DFT results

| Compound | Space group | Case | Functional | Remark | Result | experimental value |
|---|---|---|---|---|---|---|
| Ba2TiSnO6 | Fm-3m | Pb substituting for Ba, 1 in 8 | SCAN | doubtful: it includes the strain energy of another functional's geometry | energy of substitution 4.62 eV | - |
| MgZn4Cd3S2Se2Te4 | P1 | - | hybrid DFT (HSE06) | - | ΔE_mix vs. P-4 Zn2Cd2SSeTe2 and P-4 Mg2Zn2SSeTe2 -0.019 meV atom⁻¹ | - |
| Y8Ru | P-62m, hexagonal | neutral V_Y center (14-fold site), supercell of 27 atoms | vdW-DF-cx | - | mean density of states in a window of roughly ±0.4 eV centred on E_F 1.339 states/eV per atom | - |
| Sc6Cu5Zn | Cmmm, orthorhombic | (010) slab, 20.5 Å thick | SG4 | - | work function Φ 3.50 eV | - |
| Au4In | I4/m, tetragonal | (100) slab, 13.2 Å thick | DFT (LDA) | doubtful: the cells may differ in a second way, such as a distortion that only some of them made, so their differences needn't come from the stated change | work function Φ 4.90 eV | - |
| Ta2MoWSe8 | Pm, monoclinic | - | r²SCAN+D3(BJ) | - | average distance between Ta and its 6 nearest neighbours 2.576 angstrom | - |
| Al12Si | Im-3, cubic | (001) slab, 7.6 Å thick | hybrid DFT (HSE06) | doubtful | mean density of states in a window of roughly ±0.2 eV centred on E_F 0.329 states/eV per atom | - |
| L12 TiPt3 | Pm-3m | Gd substituting for Ti, 1 in 8 | DFT (r2SCAN) | - | mean density of states in a window of roughly ±0.4 eV centred on E_F 0.463 states/eV per atom; spin polarisation near the Fermi level 0.43 %; net spin magnetization integrated over the cell 7.019 μ_B; largest local spin magnetic moment μ_spin 6.992 μ_B | - |
| Fe3Al | P4/mmm | Co substituting for Fe (next to 4 Al and 10 Fe), 1 in 24 | SevenNet-l3i5 (machine-learned potential) | - | energy of substitution -0.36 eV | - |
| W3MoCrN5 | P3m1, trigonal | Ta_W center (site 2 of 3), 1 in every 12 substituted | DFT (r2SCAN) | - | length of lattice vector a 2.841 angstrom; cell parameter along the c axis 14.04 angstrom; mean distance between the dopant and its 6 nearest neighbours 2.197 angstrom; volume change per atom 0.336 % | - |
| MoSSe | - | two-dimensional crystal | HISS | doubtful | EA 4.63 eV | - |
| Mg3Ag4Al | I4/mmm, tetragonal | - | PET-OMAD-S (machine-learned potential) | - | E_form -0.23 eV atom⁻¹ | - |
| Sc2AsSe | P4/mmm | neutral As vacancy, 32-atom cell | BEEF-vdW | - | mean density of states in a window of roughly ±0.4 eV centred on E_F 0.490 states/eV per atom | - |
| SrBiAs | Cmcm, orthorhombic | neutral V_Sr center, supercell of 30 atoms | hybrid DFT (HSE06) | doubtful | mean density of states in a window of roughly ±0.4 eV centred on E_F 0.324 states/eV per atom | - |
| ZnTiO3 | P-1, triclinic | neutral V_Zn center, supercell of 30 atoms | r²SCANh | - | calculated max. energy gap near E_F 2.260 eV; calculated energy gap between occupied and unoccupied states 1.984 eV; net spin magnetization integrated over the cell 2 μ_B; largest local spin magnetic moment μ_spin 0.805 μ_B | undoped ZnTiO3 (R-3): band gap 3.06 eV |
| Rh5Sn | Cmmm, orthorhombic | (010) slab, 11.6 Å thick | DFT (LDA) | - | work function Φ 5.11 eV | - |
| Sc5As4S | I4/m, tetragonal | (110) slab, 12.0 Å thick | hybrid DFT (HSE06) | - | work function Φ 3.79 eV | - |
| Sc6In2N | Fm-3m, cubic | (111) slab, 10.3 Å thick | HISS | - | work function Φ 4.04 eV | - |
| In5GaSe6 | P3m1, trigonal | Pb_In center (site 2 of 5), 1 in every 20 substituted | r²SCAN+rVV10 | - | energy of substitution 1.51 eV | - |
| SrAgIn2 | R-3m, rhombohedral | (11-20) slab, 4.7 Å thick | hybrid DFT (HSE06) | - | calculated bandgap 0.00 eV | - |
| CoNi3GeSi3 | Pmm2, orthorhombic | - | DFT (r2SCAN) | - | length of lattice vector a 3.136 angstrom; cell parameter along the b axis 6.300 angstrom; cell parameter along the c axis 4.708 angstrom | - |
| Pd3Au4Cu | C2/m, monoclinic | (010) slab, 8.0 Å thick | DFT (LDA) | doubtful: it includes the strain energy of another functional's geometry | surface energy γ 1.97 J/m^2 | - |
| AuAg4 | - | (10-11) film, about 10 Å thick ({733} on the underlying cubic axes), with In for the outermost Ag | hybrid DFT (HSE06) | - | mean density of states in a window of roughly ±0.2 eV centred on E_F 0.240 states/eV per atom | - |
| Ag2GaS3 | Cc | (010) surface, 6.0 Å film | PET-OMat-S (machine-learned potential) | - | surface energy γ 0.38 J/m^2 | - |